DFT results

the Σ5 (210)[001] symmetric tilt grain boundary in fcc Ir, pulled along its normal at 0 K with the lateral lattice held, 30-site bicrystal 3.9 Å across at its narrowest with boundaries 13 Å apart, 450 eV cutoff by r²SCAN (remark: not checked against measurements) → last normal stress before it first gives way 26.1 GPa